First-principles data

Formula & Method & Binding energy [meV/Å²] & Spacing [Å] & Interface dipole [eV] \\
\hline
2D heterostructure WSeS/SnS$_2$ & r2SCAN+rVV10 & 14.90 & 3.394 & 0.007 \\